Relaxed structures from a DFT study of interstitial Ge near the interface of HfO2/SiO2 on Si0.75Ge0.25(001) strained to Si

They can include metastable forms and reference structures, such as a clean host or a free molecule. Learned potentials proposed many of the starting structures, and made any amorphous part.

A periodic cell (Ge23H4Hf33O130Si100, charge -1, net moment 1 μB), relaxed in r2SCAN:
290
Lattice="10.8885 0 0 0 10.8885 0 1.0626 -0.3853 38.1647" pbc="T T T"
O 2.996 2.56 0.072
Si 4.105 3.751 0.226
O 8.364 8.051 0.151
Si 9.499 9.219 0.227
Si 1.713 1.554 0.264
Si 2.079 7.044 0.279
Si 7.226 6.926 0.411
Si 4.157 9.372 0.361
Si 7.463 1.685 0.499
Si 9.042 3.444 0.557
Si 0.295 8.075 1.484
Ge 0.169 2.69 1.62
Si 3.079 5.414 1.593
Ge 2.88 10.867 1.634
Si 5.7 2.7 1.656
Ge 8.304 5.322 1.746
Ge 5.635 8.103 1.675
Si 8.527 10.86 1.652
Si 9.853 6.714 2.941
Si 4.326 1.315 2.998
Ge 1.588 4.119 2.974
Si 1.546 9.434 2.998
Ge 7.06 9.537 3.007
Si 9.825 1.256 3.122
Si 4.344 6.707 3.101
Si 6.941 4.02 3.161
Si 5.654 -0.028 4.402
Ge 2.95 2.679 4.388
Si 8.397 2.651 4.41
Si 0.238 5.424 4.418
Si 2.941 8.112 4.377
Ge 8.452 8.078 4.356
Si 5.665 5.404 4.524
Si 0.279 10.782 4.459
Si 1.608 1.295 5.81
Si 7.029 1.309 5.753
Si 4.285 4.042 5.807
Si 9.768 4.03 5.778
Si 1.593 6.771 5.757
Si 7.069 6.76 5.825
Si 4.313 9.473 5.775
Si 9.778 9.457 5.776
Ge 8.392 -0.062 7.143
Ge 5.653 2.653 7.147
Si 2.991 -0.028 7.168
Si 0.238 2.669 7.163
Ge 2.932 5.418 7.179
Si 8.439 5.405 7.173
Ge 0.213 8.081 7.17
Si 5.69 8.129 7.172
Si 9.766 1.311 8.534
Ge 7.029 4.06 8.549
Ge 1.597 9.502 8.548
Si 4.321 1.31 8.585
Si 1.568 4.042 8.559
Si 9.749 6.739 8.602
Si 4.344 6.762 8.555
Si 7.036 9.478 8.568
Si 11.067 -0.056 9.917
Si 5.717 -0.027 9.938
Si 2.977 2.733 9.907
Si 8.388 8.127 9.949
Ge 8.386 2.643 9.958
Si 5.66 5.411 9.952
Si 11.119 5.39 9.956
Ge 2.99 8.12 9.966
Si 1.579 1.34 11.143
Si 9.725 4.06 11.295
Si 1.586 6.752 11.334
Si 7.009 6.776 11.296
Si 4.396 9.513 11.296
Si 7.025 1.29 11.404
Si 4.334 4.059 11.365
Si 9.722 9.491 11.359
Ge 2.984 0.057 12.526
Ge 11.08 2.607 12.555
Ge 8.357 5.425 12.704
Si 3.001 5.483 12.713
Si 11.122 8.129 12.691
Si 8.362 -0.074 12.807
Si 5.686 2.681 12.774
Ge 5.704 8.142 12.754
Ge 1.583 4.026 13.894
Si 1.664 9.55 13.893
Si 4.309 1.289 14.095
Si 9.785 1.275 14.081
Si 9.764 6.803 14.089
Si 7.001 4.059 14.175
Si 4.254 6.871 14.196
Ge 7.053 9.476 14.355
Si 2.659 2.463 15.247
Si 10.94 5.168 15.243
Si 0.564 0.137 15.312
Si 8.729 2.929 15.336
Si 3.276 8.731 15.375
Si 5.077 10.372 15.415
Si 5.856 5.723 15.457
Si 8.271 7.793 15.633
O 1.592 1.331 15.759
O 9.839 4.058 15.815
O 7.088 6.703 15.906
H 0.82 5.776 16.35
O 3.071 3.276 16.593
O 8.191 2.167 16.682
O 11.202 10.213 16.723
H 5.322 -0.091 16.824
O 5.112 5.393 16.874
O 2.498 8.63 16.854
O 8.917 8.057 17.126
Si 1.291 9.341 17.702
O 6.495 3.559 18.046
Si 2.602 3.361 18.137
Si 7.869 2.71 18.172
O 10.036 5.893 18.168
O 1.079 3.963 18.255
Si 5.322 4.646 18.284
Si 9.797 7.484 18.372
O 11.237 8.222 18.396
O 9.239 3.451 18.672
O 2.684 1.884 18.76
O 3.839 4.199 18.803
Si 10.512 4.479 18.826
O 1.958 10.251 18.863
O 7.437 1.504 19.132
O 5.947 5.58 19.45
Si 2.056 0.748 19.706
O 9.013 7.745 19.795
O 11.441 1.273 20.056
O 6.647 10.088 20.161
Si 7.516 0.561 20.429
O 10.73 4.741 20.395
O 9.111 0.275 20.617
Si 6.38 5.215 20.971
O 2.911 0.579 21.06
Si 10.376 1.052 21.228
O 7.824 4.555 21.243
Si 9.197 8.017 21.389
Hf 5.98 8.828 21.505
O 5.273 4.189 21.605
O 6.378 6.691 21.663
O 10.366 8.982 21.744
O 7.058 1.24 21.812
O 3.237 5.787 21.832
Hf 9.709 4.489 22.003
O 4.119 8.26 22.002
O 10.021 2.443 22.062
O 9.32 6.607 22.243
O 7.858 8.598 22.215
O 2.845 3.168 22.332
O 1.53 7.718 22.331
Si 3.877 4.396 22.361
O 11.027 0.307 22.513
Si 3.001 7.22 22.532
O 5.361 10.321 22.751
Hf 3.141 1.063 22.967
O 11.281 4.844 23.311
Hf 0.679 9.265 23.299
Hf 7.578 6.679 23.495
O 2.571 9.98 23.466
Hf 6.564 0.89 23.705
O 4.893 2.003 23.749
O 1.578 1.844 23.9
O 3.825 4.637 24.016
O 6.459 5.057 23.976
Hf 10.422 1.571 24.135
O 8.849 4.903 24.113
O 8.396 2.02 24.166
O 3.345 7.254 24.207
O 5.868 7.671 24.172
Hf 1.831 3.861 24.345
Hf 4.422 9.245 24.314
O 11.451 7.87 24.837
Hf 10.419 6.074 24.899
O 8.72 7.499 24.944
O 10.619 10.633 24.903
Hf 5.027 5.972 25.141
O 6.214 10.192 25.058
O 3.709 0.376 25.218
Hf 7.487 3.65 25.173
O 10.987 3.108 25.422
O 1.369 5.521 25.629
O 6.57 1.719 25.709
Hf 4.529 2.246 25.889
O 2.704 3.05 26.066
O 5.575 4.059 26.079
Hf 2.146 7.356 26.187
O 3.706 8.816 26.21
O 6.677 6.334 26.473
O 3.748 6.062 26.666
O 8.585 9.814 26.688
O 9.775 6.048 26.764
Hf 6.809 -0.184 26.925
Hf 8.288 7.637 26.947
O 1.439 0.815 26.999
O 1.277 9.164 27.041
Hf 10.506 10.46 26.965
O 7.981 3.816 27.058
Hf 3.002 10.519 27.091
O 9.9 1.492 27.197
Hf 0.924 2.755 27.337
O 4.68 0.939 27.511
O 6.459 8.886 27.719
Hf 6.497 4.975 28.049
O 1.946 6.954 28.239
O 9.968 8.002 28.173
O 10.374 3.968 28.343
O 7.251 1.191 28.355
Hf 8.863 2.552 28.547
O 2.221 3.839 28.482
O 4.888 3.739 28.597
Hf 3.376 5.507 28.663
O 8.009 6.237 28.688
Hf 9.94 5.904 28.917
O 5.207 6.456 29.006
O 10.609 10.382 29.034
O 2.755 9.81 29.055
Hf 0.828 8.564 29.151
Hf 5.578 1.94 29.372
O 0.895 1.919 29.48
Hf 5.716 8.408 29.544
O 7.278 3.529 29.55
O 5.393 10.582 29.851
O 3.693 1.589 30.03
O 11.055 6.987 30.269
O 9.267 1.949 30.432
Hf 2.309 3.021 30.375
O 2.883 5.148 30.542
O 7.336 8.241 30.504
Hf 3.584 10.476 30.729
Hf 10.882 0.539 30.75
O 9.497 4.759 30.83
O 4.357 8.56 31.041
O 0.88 9.411 31.052
O 5.806 2.588 31.38
Hf 7.884 3.298 31.566
O 1.899 0.929 31.756
O 0.98 3.748 31.796
Si 10.501 4.574 32.078
Si 7.66 8.434 32.077
O 7.014 4.989 32.215
O 3.454 3.429 32.257
O 9.122 7.879 32.347
Hf 11.118 7.922 32.31
O 9.83 0.092 32.392
O 2.341 7.256 32.394
O 7.403 9.979 32.444
Hf 2.453 5.228 32.621
O 7.752 1.709 32.729
Si 4.795 2.64 32.673
O 11.166 5.862 32.777
O 4.228 1.129 32.931
O 6.44 7.634 32.886
O 3.12 9.905 32.868
Si 8.364 0.262 33.046
O 9.576 3.668 33.106
O 4.66 5.998 33.093
Hf 3.999 8.025 33.08
Si 2.681 0.566 33.195
Si 6.308 5.986 33.239
O 5.464 3.302 34.002
O 11.159 8.722 34.115
O 1.908 0.956 34.492
O 2.396 5.273 34.569
O 8.266 0.069 34.666
O 7.112 5.904 34.656
Si 9.818 3.414 34.784
O 3.377 7.725 34.936
O 11.261 2.767 35.025
O 8.56 2.571 35.339
O 9.547 4.907 35.355
O 9.238 7.461 35.414
O 3.531 2.52 35.471
Si 5.119 2.741 35.529
O 6.129 1.45 35.633
Si 8.433 6.065 35.603
Si 2.453 6.54 35.566
Si 10.73 8.139 35.551
Si 7.745 1.211 35.685
Si 1.914 2.083 35.793
O 11.834 7.012 35.934
O 5.526 3.702 36.801
O 10.769 9.205 36.801
O 2.108 0.852 36.973
O 3.036 5.957 36.963
O 7.845 5.966 37.115
O 8.116 0.738 37.178
H 10.527 3.465 37.3
H 5.889 9.598 37.349
Ge 1.465 3.935 37.525
O 4.095 7.919 38.02

A periodic cell (Ge23H4Hf33O130Si100), relaxed in r2SCAN:
290
Lattice="10.8885 0 0 0 10.8885 0 1.0626 -0.3853 38.1647" pbc="T T T"
Si 8.321 3.577 0.001
O 2.846 2.758 0.053
O 8.321 8.159 0.131
Si 4.057 3.841 0.226
Ge 10.282 4.746 0.192
Si 9.51 9.264 0.196
Si 2.032 7.058 0.297
Si 4.059 9.448 0.318
Si 1.577 1.782 0.351
Si 7.17 7.054 0.404
Si 7.298 1.559 0.488
Si 0.259 8.122 1.498
Si 8.541 0.018 1.645
Ge 2.781 0.08 1.578
Si 5.601 2.688 1.648
Si 3.098 5.498 1.646
Ge 0.105 2.924 1.731
Ge 8.27 5.45 1.748
Ge 5.586 8.246 1.66
Si 4.243 1.353 3.014
Si 9.825 6.805 2.99
Si 1.495 9.524 2.986
Ge 7.059 9.61 3.014
Si 9.764 1.405 3.086
Si 6.91 4.044 3.099
Ge 1.65 4.189 3.065
Si 4.343 6.828 3.107
Si 0.235 0.026 4.421
Si 5.628 0.037 4.396
Si 8.35 2.728 4.424
Si 0.236 5.5 4.437
Si 2.91 8.211 4.377
Ge 8.427 8.162 4.396
Ge 2.964 2.735 4.456
Si 5.668 5.474 4.485
Si 1.572 1.368 5.828
Si 6.982 1.386 5.762
Si 4.3 4.131 5.817
Si 9.744 4.107 5.78
Si 7.047 6.82 5.831
Si 1.57 6.87 5.766
Si 4.291 9.547 5.782
Si 9.756 9.576 5.772
Si 2.967 0.045 7.176
Ge 8.359 0.025 7.15
Si 0.204 2.742 7.174
Ge 5.641 2.739 7.171
Ge 2.916 5.5 7.171
Si 8.422 5.478 7.181
Si 5.661 8.19 7.174
Ge 11.082 8.188 7.167
Si 9.737 1.384 8.546
Si 4.298 1.385 8.587
Si 1.55 4.116 8.552
Ge 7.024 4.131 8.568
Si 4.322 6.828 8.564
Si 9.734 6.825 8.593
Si 7.012 9.543 8.564
Ge 1.583 9.576 8.564
Si 5.693 0.037 9.936
Si 11.044 0.013 9.924
Si 2.954 2.804 9.906
Si 11.102 5.466 9.948
Si 8.367 8.196 9.948
Ge 8.369 2.709 9.978
Si 5.642 5.477 9.958
Ge 2.971 8.183 9.975
Si 1.559 1.409 11.143
Si 9.714 4.131 11.297
Si 1.565 6.813 11.338
Si 6.992 6.843 11.298
Si 4.38 9.575 11.3
Si 7.002 1.349 11.408
Si 4.314 4.121 11.367
Si 9.699 9.553 11.362
Ge 2.963 0.118 12.52
Ge 11.065 2.674 12.557
Si 2.98 5.539 12.714
Ge 8.34 5.487 12.704
Si 11.099 8.188 12.692
Si 8.338 -0.017 12.81
Si 5.662 2.737 12.774
Ge 5.688 8.202 12.76
Ge 1.57 4.08 13.903
Si 1.649 9.604 13.884
Si 4.29 1.337 14.092
Si 9.772 1.329 14.073
Si 9.748 6.857 14.092
Si 6.988 4.11 14.168
Si 4.24 6.918 14.194
Ge 7.037 9.532 14.365
Si 2.642 2.505 15.246
Si 10.922 5.219 15.248
Si 0.546 0.181 15.308
Si 8.713 2.976 15.33
Si 3.258 8.773 15.364
Si 5.054 10.422 15.417
Si 5.84 5.762 15.456
Si 8.252 7.838 15.638
O 1.569 1.378 15.757
O 9.82 4.107 15.814
O 7.063 6.753 15.9
H 0.801 5.829 16.354
O 3.069 3.305 16.592
O 8.171 2.199 16.664
O 11.182 10.244 16.711
H 5.291 -0.036 16.825
O 2.467 8.645 16.831
O 5.113 5.408 16.874
O 8.896 8.079 17.134
Si 1.268 9.361 17.685
Si 2.591 3.381 18.134
O 6.467 3.546 18.058
Si 7.854 2.715 18.165
O 1.064 3.971 18.24
O 10.029 5.907 18.166
Si 5.309 4.653 18.281
Si 9.783 7.496 18.37
O 11.215 8.249 18.391
O 9.22 3.465 18.661
O 2.684 1.904 18.758
O 3.822 4.225 18.804
Si 10.498 4.486 18.814
O 1.957 10.265 18.837
O 7.449 1.492 19.117
O 5.946 5.58 19.449
Si 2.06 0.754 19.687
O 8.997 7.732 19.798
O 11.445 1.273 20.048
O 6.66 10.065 20.137
Si 7.524 0.541 20.408
O 10.723 4.731 20.385
O 9.119 0.25 20.602
O 2.918 0.56 21.038
Si 6.38 5.184 20.963
Si 10.382 1.027 21.214
O 7.824 4.525 21.235
Si 9.187 7.985 21.392
Hf 5.991 8.793 21.467
O 5.276 4.151 21.588
O 6.376 6.655 21.671
O 10.356 8.949 21.75
O 7.062 1.21 21.797
O 3.241 5.748 21.818
Hf 9.708 4.457 21.989
O 4.14 8.221 22.04
O 10.022 2.41 22.059
O 9.314 6.574 22.244
O 7.846 8.566 22.217
O 2.842 3.132 22.32
Si 3.879 4.356 22.345
O 1.54 7.689 22.305
O 11.039 0.275 22.494
Si 3.004 7.175 22.525
O 5.383 10.269 22.729
Hf 3.138 1.024 22.946
O 11.283 4.807 23.303
Hf 0.685 9.226 23.283
O 2.576 9.944 23.447
Hf 7.571 6.628 23.493
Hf 6.568 0.843 23.685
O 4.893 1.951 23.736
O 1.581 1.806 23.892
O 3.831 4.59 24.003
O 6.46 4.998 23.974
Hf 10.425 1.531 24.115
O 8.85 4.854 24.108
O 8.398 1.971 24.16
O 3.336 7.196 24.201
O 5.87 7.606 24.201
Hf 1.837 3.82 24.329
Hf 4.43 9.183 24.279
O 11.452 7.817 24.815
Hf 10.42 6.022 24.89
O 8.721 7.442 24.948
O 10.624 10.591 24.888
O 6.212 10.139 25.04
Hf 5.028 5.912 25.139
O 3.706 0.329 25.209
Hf 7.493 3.595 25.167
O 10.987 3.065 25.414
O 1.37 5.469 25.623
O 6.57 1.661 25.698
Hf 4.531 2.19 25.874
O 2.706 3.001 26.054
O 5.577 4.001 26.085
Hf 2.146 7.307 26.164
O 3.704 8.763 26.182
O 6.691 6.259 26.478
O 3.748 6.012 26.661
O 8.593 9.755 26.679
O 9.783 5.982 26.766
Hf 6.81 -0.255 26.904
Hf 8.288 7.571 26.94
Hf 10.511 10.409 26.943
O 1.442 0.765 27.001
O 1.267 9.107 27.021
O 7.985 3.742 27.059
Hf 3.008 10.465 27.054
O 9.91 1.441 27.184
Hf 0.925 2.703 27.311
O 4.677 0.88 27.504
O 6.474 8.806 27.698
Hf 6.498 4.9 28.044
O 1.933 6.891 28.223
O 9.96 7.928 28.18
O 7.252 1.12 28.342
O 10.375 3.899 28.362
Hf 8.862 2.478 28.531
O 2.226 3.775 28.472
O 4.891 3.657 28.607
Hf 3.366 5.454 28.644
O 8.014 6.149 28.702
Hf 9.945 5.839 28.908
O 5.21 6.375 28.996
O 2.755 9.713 29.014
O 10.606 10.319 29.026
Hf 0.822 8.497 29.131
Hf 5.583 1.865 29.358
O 0.904 1.856 29.502
Hf 5.742 8.317 29.524
O 7.286 3.455 29.556
O 5.393 10.481 29.808
O 3.71 1.501 30.046
O 11.058 6.92 30.271
O 9.257 1.861 30.426
Hf 2.335 2.96 30.357
O 2.88 5.102 30.528
O 7.365 8.167 30.487
Hf 10.884 0.474 30.737
Hf 3.587 10.359 30.666
O 9.525 4.64 30.918
O 4.381 8.463 31.021
O 0.909 9.349 31.037
O 5.838 2.489 31.392
Hf 7.913 3.23 31.545
O 1.929 0.853 31.754
O 1.041 3.673 31.824
Si 10.56 4.479 32.141
Si 7.694 8.397 32.051
O 3.491 3.377 32.212
O 7.062 4.919 32.219
O 9.157 7.854 32.34
Hf 11.151 7.854 32.291
O 9.864 0.076 32.426
O 2.378 7.203 32.403
O 7.437 9.956 32.374
Hf 2.5 5.177 32.609
Si 4.817 2.598 32.666
O 7.796 1.699 32.79
O 11.214 5.799 32.795
O 3.201 9.836 32.839
O 6.487 7.591 32.881
Si 8.378 0.223 33.041
O 4.242 1.118 33.044
Si 2.731 0.472 33.143
O 4.712 5.942 33.065
Hf 4.048 7.949 33.084
O 9.747 3.554 33.243
Si 6.359 5.938 33.222
O 5.416 3.328 33.997
O 11.213 8.701 34.083
O 1.905 0.776 34.461
O 2.464 5.192 34.569
O 7.162 5.851 34.64
O 8.19 -0.024 34.651
Si 9.951 3.375 34.903
O 3.434 7.624 34.947
O 11.494 2.88 35.253
O 8.834 2.344 35.449
O 9.299 7.421 35.369
O 3.468 2.536 35.482
Si 5.095 2.787 35.521
O 9.539 4.839 35.452
Si 10.785 8.108 35.514
O 6.163 1.543 35.613
Si 1.942 1.943 35.6
Si 8.456 6.059 35.61
Si 2.484 6.45 35.583
Si 7.749 1.128 35.691
O 11.86 6.958 35.884
O 5.458 3.76 36.782
O 10.835 9.187 36.761
O 2.958 5.894 37.033
O 1.854 1.242 37.058
O 7.806 6.104 37.098
O 7.943 0.552 37.184
H 5.762 9.639 37.274
H 8.189 3.827 37.542
O 4.039 7.934 38.016

A periodic cell (Ge23H4Hf33O130Si100, charge +1, net moment 1 μB), relaxed in r2SCAN:
290
Lattice="10.8885 0 0 0 10.8885 0 1.0626 -0.3853 38.1647" pbc="T T T"
O 2.763 2.762 0.136
Si 4.051 3.754 0.241
O 8.245 8.147 0.169
Si 1.53 1.714 0.332
Si 9.476 9.202 0.291
Si 4.008 9.44 0.337
Si 7.164 6.963 0.399
Si 7.441 1.747 0.502
Si 9.04 3.544 0.533
Ge 0.456 5.951 0.762
Ge 2.735 0.053 1.613
Si 3.155 5.468 1.645
Ge 5.524 8.168 1.636
Si 8.463 0.014 1.677
Si 5.622 2.696 1.676
Ge 10.858 2.689 1.774
Ge 8.213 5.389 1.803
Si 0.053 8.1 1.809
Ge 1.386 4.29 2.923
Si 4.167 1.392 3.005
Ge 6.913 9.626 3.005
Si 1.453 9.517 3.063
Si 9.679 1.27 3.229
Si 6.821 4.073 3.182
Si 4.281 6.826 3.16
Si 9.543 6.849 3.188
Si 5.499 0.053 4.425
Ge 2.797 2.791 4.388
Si 2.837 8.19 4.44
Si 8.263 2.708 4.476
Si 10.949 5.522 4.499
Ge 8.17 8.197 4.531
Si 0.162 10.833 4.54
Si 5.56 5.464 4.57
Si 1.474 1.392 5.847
Si 6.88 1.37 5.794
Si 4.143 4.12 5.826
Si 9.633 4.091 5.843
Si 1.465 6.846 5.801
Si 9.627 9.531 5.849
Si 4.194 9.55 5.831
Si 6.872 6.822 5.954
Ge 8.257 0.022 7.207
Si 2.868 0.06 7.207
Ge 5.511 2.722 7.185
Si 10.995 2.739 7.227
Ge 2.803 5.489 7.225
Si 8.31 5.475 7.236
Ge 10.97 8.148 7.223
Si 5.52 8.201 7.273
Si 4.199 1.378 8.629
Si 9.632 1.386 8.588
Si 1.445 4.111 8.604
Ge 6.893 4.125 8.588
Si 4.188 6.829 8.626
Si 6.913 9.544 8.621
Ge 1.469 9.581 8.579
Si 9.629 6.803 8.653
Si 2.86 2.802 9.949
Si 5.599 0.041 9.986
Si 10.94 0.01 9.96
Ge 8.258 2.713 10.011
Si 5.535 5.479 10.001
Si 11.004 5.458 10.006
Ge 2.847 8.194 10.023
Si 8.272 8.193 9.997
Si 1.466 1.4 11.17
Si 9.61 4.125 11.333
Si 6.897 6.838 11.334
Si 4.283 9.57 11.332
Si 6.909 1.352 11.45
Si 4.22 4.119 11.407
Si 1.461 6.82 11.385
Si 9.605 9.553 11.401
Ge 2.871 0.116 12.556
Ge 10.976 2.665 12.588
Si 2.893 5.547 12.746
Ge 8.248 5.485 12.747
Si 11.006 8.197 12.736
Si 8.253 -0.014 12.848
Si 5.577 2.743 12.814
Ge 5.602 8.204 12.797
Ge 1.485 4.08 13.918
Si 1.567 9.604 13.922
Si 4.209 1.332 14.115
Si 9.699 1.32 14.104
Si 9.664 6.857 14.118
Si 6.907 4.107 14.209
Si 4.161 6.916 14.222
Ge 6.958 9.533 14.397
Si 2.573 2.516 15.267
Si 10.852 5.225 15.27
Si 0.479 0.188 15.357
Si 8.648 2.973 15.356
Si 3.188 8.771 15.389
Si 4.978 10.427 15.448
Si 5.767 5.768 15.49
Si 8.186 7.839 15.67
O 1.493 1.4 15.782
O 9.75 4.112 15.822
O 6.991 6.763 15.917
H 0.748 5.839 16.36
O 3.041 3.327 16.586
O 8.131 2.184 16.684
O 2.408 8.635 16.849
O 11.134 10.251 16.755
H 5.214 -0.027 16.854
O 5.043 5.425 16.903
O 8.851 8.075 17.149
Si 1.226 9.359 17.722
O 6.456 3.581 18.039
Si 2.575 3.378 18.139
Si 7.828 2.728 18.183
O 1.046 3.965 18.226
O 9.997 5.899 18.157
Si 5.284 4.665 18.304
Si 9.745 7.484 18.383
O 11.173 8.242 18.408
O 2.685 1.884 18.718
O 9.21 3.458 18.66
O 3.804 4.212 18.824
Si 10.485 4.484 18.813
O 1.94 10.255 18.858
O 7.398 1.52 19.135
O 5.937 5.598 19.452
Si 2.075 0.757 19.687
O 8.962 7.721 19.804
O 0.585 1.302 20.049
O 6.688 10.063 20.126
Si 7.543 0.542 20.4
O 10.739 4.744 20.373
O 9.147 0.272 20.537
O 2.953 0.569 21.022
Si 6.415 5.2 20.954
Si 10.394 1.04 21.196
O 7.86 4.536 21.198
Si 9.211 7.994 21.388
Hf 6.028 8.801 21.469
O 5.32 4.155 21.575
O 6.426 6.67 21.66
O 10.401 8.946 21.698
O 7.116 1.195 21.804
O 3.283 5.754 21.793
O 10.04 2.42 22.044
Hf 9.733 4.462 21.983
O 4.175 8.228 22.012
O 9.348 6.583 22.237
O 7.886 8.587 22.228
O 2.89 3.134 22.302
Si 3.921 4.363 22.323
O 1.577 7.692 22.281
O 11.03 0.27 22.475
Si 3.041 7.181 22.5
O 5.399 10.289 22.719
Hf 3.193 1.025 22.933
O 11.326 4.812 23.277
Hf 0.718 9.229 23.253
O 2.605 9.95 23.426
Hf 7.616 6.644 23.49
Hf 6.61 0.841 23.687
O 4.944 1.965 23.731
O 1.618 1.799 23.854
O 6.507 5.004 23.937
O 3.872 4.602 23.979
Hf 10.464 1.528 24.099
O 8.441 1.979 24.149
O 8.895 4.863 24.095
O 3.378 7.206 24.175
O 5.91 7.618 24.177
Hf 1.88 3.817 24.294
Hf 4.462 9.191 24.264
O 11.503 7.822 24.79
Hf 10.476 6.026 24.865
O 8.787 7.459 24.923
O 10.674 10.59 24.872
O 6.26 10.135 25.027
Hf 7.541 3.603 25.142
Hf 5.076 5.916 25.101
O 3.756 0.329 25.183
O 11.038 3.072 25.385
O 1.424 5.472 25.596
O 6.621 1.659 25.693
Hf 4.585 2.195 25.863
O 2.756 3.001 26.017
O 5.63 4.007 26.05
Hf 2.19 7.313 26.139
O 3.752 8.764 26.166
O 6.765 6.248 26.43
O 3.804 6.023 26.626
O 9.842 5.988 26.744
O 8.649 9.768 26.661
Hf 6.859 -0.251 26.887
Hf 8.354 7.579 26.907
Hf 10.566 10.413 26.925
O 1.497 0.77 26.968
O 8.049 3.738 27.035
O 1.317 9.108 27.003
Hf 3.057 10.466 27.029
O 9.975 1.45 27.163
Hf 0.981 2.708 27.273
O 4.738 0.869 27.481
O 6.554 8.779 27.648
Hf 6.566 4.899 28.003
O 1.987 6.888 28.206
O 10.02 7.931 28.164
O 7.329 1.126 28.314
O 10.442 3.908 28.34
O 2.297 3.767 28.435
Hf 8.936 2.487 28.513
O 4.966 3.636 28.549
Hf 3.429 5.456 28.589
O 8.065 6.163 28.676
Hf 10.001 5.849 28.886
O 5.286 6.36 28.955
O 2.786 9.731 28.991
O 10.664 10.323 29.011
Hf 0.872 8.5 29.121
Hf 5.673 1.88 29.323
O 0.973 1.845 29.471
O 7.346 3.45 29.537
Hf 5.887 8.284 29.478
O 5.501 10.453 29.742
O 3.807 1.491 30.017
Hf 2.416 2.934 30.308
O 11.11 6.923 30.266
O 9.323 1.858 30.415
O 2.999 5.071 30.477
O 7.506 8.198 30.476
Hf 3.699 10.357 30.593
Hf 10.953 0.474 30.722
O 9.57 4.647 30.874
O 4.47 8.433 30.905
O 0.938 9.351 31.037
O 5.906 2.499 31.382
Hf 7.978 3.211 31.529
O 2.003 0.862 31.722
O 1.098 3.689 31.734
Si 7.802 8.418 32.047
Si 10.616 4.482 32.081
O 3.545 3.363 32.194
O 7.171 4.901 32.239
O 2.471 7.186 32.289
Hf 11.244 7.854 32.303
O 9.955 0.088 32.443
O 9.255 7.884 32.401
O 7.52 9.964 32.402
Hf 2.536 5.17 32.501
Si 4.879 2.602 32.653
O 3.318 9.831 32.72
O 7.863 1.694 32.796
O 11.275 5.791 32.752
O 6.581 7.592 32.836
Hf 4.177 7.927 32.923
O 4.321 1.12 33.042
Si 8.469 0.23 33.058
Si 2.824 0.447 33.087
O 4.837 5.935 33.059
O 9.829 3.543 33.191
Si 6.48 5.945 33.219
O 5.465 3.312 34.008
O 11.409 8.554 34.171
O 2.004 0.695 34.429
O 2.524 5.208 34.453
O 7.327 5.898 34.623
O 8.309 -0.006 34.68
Si 10.035 3.348 34.843
O 3.524 7.742 34.777
O 11.561 2.805 35.194
O 8.847 2.42 35.396
O 9.705 4.81 35.435
Si 2.752 6.468 35.416
O 3.523 2.475 35.502
Si 5.15 2.722 35.507
O 9.523 7.332 35.511
O 6.225 1.486 35.594
Si 1.999 1.871 35.554
Si 8.61 6.003 35.621
Si 11.022 7.993 35.625
Si 7.836 1.171 35.677
O 1.3 6.915 36.05
O 3.721 5.885 36.596
O 5.509 3.632 36.825
O 10.991 9.06 36.894
O 1.859 1.193 37.027
O 7.921 5.93 37.102
O 8.096 0.73 37.21
H 5.731 9.656 37.315
H 10.576 3.566 37.363
O 3.884 8.02 38.03
Si 3.456 6.463 38.076
